| compound | symmetry | method | result |
|---|---|---|---|
| LiAu$_{2}$Ga | P4/mmm, No. 123 | DFT (r2SCAN) | current spin polarisation (positive for majority spin) 0.0 %; ħω_p (minimum over directions) 7.16 eV; intraband plasma frequency maximised over crystal directions 8.32 eV; resistivity × mean free path (ρλ) 9.2 10⁻¹⁶ Ω m²; best-axis resistivity scaling figure of merit ρ$_{0}$ × λ 8.5 10⁻¹⁶ Ω m²; (ρλ)_max (worst axis) 11.0 10⁻¹⁶ Ω m² |
| BaHfAlP$_{3}$ | Cmcm, No. 63 | r2SCAN+rVV10 | mean atomic volume 22.9 Å³/atom |
| Sc$_{3}$B$_{4}$S | P$\bar{6}$m2, No. 187 | DFT (r2SCAN) | formation energy per atom -1.14 eV per atom |
| AuIn2NbF6 | P-3 | the learned potential PET-MAD, at its own relaxed structure and not DFT's | volume V after geometry optimisation with a machine-learned force field 16.72 Å³/atom; MLIP formation energy (MLIP-relaxed structures) -2.379 eV per atom; MLIP energy above competing phases (MLIP-relaxed structures) 94 meV atom⁻¹ |